DFT results

PBE run on Co3NiTi2 (Amm2, No. 38) finished: density of states within about 0.2 eV of the Fermi level = 1.136 states/eV per atom
PBE run on HfWS5 (I4mm, No. 107), at 3 GPa finished: density of states within about 0.2 eV of the Fermi level = 0.454 states/eV per atom
LAK run on face-centered cubic gold finished: density of states within about 0.2 eV of the Fermi level = 0.277 states/eV per atom, mean Fermi velocity = 14.40 10⁵ m/s, shear modulus (Hill average) = 11.74 GPa, Young's modulus (Hill average) = 33.90 GPa, elastic constant C11 = 110.0 GPa, elastic constant C12 = 95.22 GPa; vs experimental value: shear modulus = 27 GPa (approximate value), Young's modulus = 79 GPa (annealed), C11 = 192.44 GPa (single crystal, 296.5 K), C12 = 157 GPa (fcc)
PBEsol run on FeNiP (Pm, No. 6), +2% biaxial strain in the (010) plane finished: density of states within about 0.2 eV of the Fermi level = 0.492 states/eV per atom, spin polarisation near the Fermi level = -58.93 %, largest spin moment on one atom = 2.144 μB
r²SCAN run on half-Heusler LuPtBi finished: density of states within about 0.2 eV of the Fermi level = 0.049 states/eV per atom
PW91 run on SiIn (I-4m2, No. 119) finished: density of states within about 0.2 eV of the Fermi level = 0.510 states/eV per atom, mean Fermi velocity = 9.963 10⁵ m/s
r²SCAN run on SrSc2PbO6 (P4/mmm) finished: density of states within about 0.2 eV of the Fermi level = 0.955 states/eV per atom
PBEsol run on potassium hexachlorotungstate(IV) (K2WCl6) (Fm-3m, No. 225) finished: density of states within about 0.2 eV of the Fermi level = 0.924 states/eV per atom
PW91 run on Ni3Zn3GaSb (Amm2, No. 38) finished: density of states within about 0.2 eV of the Fermi level = 0.413 states/eV per atom
PBE run on TiWCoAl (Pmmm, No. 47) finished: density of states within about 0.2 eV of the Fermi level = 1.067 states/eV per atom, mean Fermi velocity = 3.095 10⁵ m/s
vdW-DF-C09 run on Sr2TiTaO6 (P4/mmm, No. 123), +2.25% shear strain between [110] and [001] finished: density of states within about 0.2 eV of the Fermi level = 0.197 states/eV per atom, energy relative to the unstrained cell = 1.738 meV/atom, shear stress = 2.030 GPa
PBEsol run on LaNi2Sn2 (I4/mmm, No. 139), at 4 GPa finished: density of states within about 0.2 eV of the Fermi level = 0.775 states/eV per atom
LDA run on tin antimonide (SnSb) (P-6m2, No. 187) finished: density of states within about 0.2 eV of the Fermi level = 0.539 states/eV per atom
PBEsol run on CaBi2Pb (P4/mmm, No. 123), +0.5% uniaxial strain along [100] finished: density of states within about 0.2 eV of the Fermi level = 0.595 states/eV per atom, mean Fermi velocity = 6.821 10⁵ m/s, energy relative to the unstrained cell = 0.014 meV/atom, uniaxial stress, positive in tension = 0.099 GPa
PBE run on YNiSi3 (Cmmm, No. 65) (remark: doubtful) finished: density of states within about 0.2 eV of the Fermi level = 0.272 states/eV per atom
PBEsol run on FeAlO2Cl2, isolated sheet (remark: not the ground state; doubtful) finished: density of states within about 0.2 eV of the Fermi level = 0.523 states/eV per atom
r²SCAN run on CoAgAl2 (P4mm, No. 99) finished: density of states within about 0.2 eV of the Fermi level = 0.342 states/eV per atom, mean Fermi velocity = 5.306 10⁵ m/s, spin polarisation near the Fermi level = -13.21 %, largest spin moment on one atom = 1.149 μB
PBEsol+D3 run on ordered Ge0.5Si1.5C3 (Cm, No. 8), -1% biaxial strain in the (001) plane finished: density of states within about 0.2 eV of the Fermi level = 0.168 states/eV per atom
PBEsol run on MgZn5P (P4/mmm, No. 123), on the lattice of MgPd5P finished: density of states within about 0.2 eV of the Fermi level = 0.300 states/eV per atom
RPBE run on InGa2AlSe6 (R3) (remark: doubtful) finished: density of states within about 0.2 eV of the Fermi level = 0.011 states/eV per atom
PW91 run on V2W2CN3 (Pmm2, No. 25), +2% biaxial strain in the (001) plane, other dimensions held finished: density of states within about 0.2 eV of the Fermi level = 0.329 states/eV per atom, energy relative to the unstrained cell = 20.73 meV/atom, mean in-plane stress, positive in tension = 16.06 GPa
PBE+SOC run on WGe2 (I4/mmm) finished: density of states within about 0.2 eV of the Fermi level = 0.276 states/eV per atom, mean Fermi velocity = 4.475 10⁵ m/s
PBE+D3(BJ) run on In2Sb2SeTe5 (Cm, No. 8) finished: density of states within about 0.2 eV of the Fermi level = 0.256 states/eV per atom
r²SCAN run on Pb2CGe (R3m, No. 160) finished: density of states within about 0.2 eV of the Fermi level = 0.228 states/eV per atom, mean Fermi velocity = 5.832 10⁵ m/s
r²SCAN run on TaNbC (P3m1, No. 156) finished: density of states within about 0.2 eV of the Fermi level = 0.244 states/eV per atom, mean Fermi velocity = 4.099 10⁵ m/s
RPBE run on NbN (Fm-3m) finished: density of states within about 0.2 eV of the Fermi level = 0.512 states/eV per atom, mean Fermi velocity = 8.006 10⁵ m/s, energy relative to the wurtzite structure = -166.6 meV/atom
PW91 run on ordered Ta0.4Nb0.6N (P-6m2, No. 187) (remark: doubtful) finished: density of states within about 0.2 eV of the Fermi level = 0.070 states/eV per atom
PBE run on NbV (Pm-3m, No. 221), on the lattice of NbW finished: density of states within about 0.2 eV of the Fermi level = 1.982 states/eV per atom, mean Fermi velocity = 3.815 10⁵ m/s, largest spin moment on one atom = 0.000 μB
PBE+D3(BJ) run on ZrReSe4 (P-6m2), +2.4% uniaxial strain along [11-20], other dimensions held finished: density of states within about 0.2 eV of the Fermi level = 0.586 states/eV per atom, energy relative to the unstrained cell = 3.398 meV/atom, uniaxial stress, positive in tension = 2.506 GPa
PBE run on Ni2CN (P4/mmm, No. 123), on the lattice of V2CN finished: density of states within about 0.2 eV of the Fermi level = 0.813 states/eV per atom, mean Fermi velocity = 3.332 10⁵ m/s, largest spin moment on one atom = 0.000 μB
SCC-DFTB (tight binding) run on elemental silver (Ag) (C2/m, No. 12), +1.2% biaxial strain in the (001) plane finished: density of states within about 0.2 eV of the Fermi level = 0.338 states/eV per atom, mean Fermi velocity = 11.65 10⁵ m/s, energy relative to the unstrained cell = 0.664 meV/atom, mean in-plane stress, positive in tension = 0.312 GPa
PBE run on SnGe (R3m), +1% biaxial strain in the (0001) plane finished: density of states within about 0.2 eV of the Fermi level = 0.148 states/eV per atom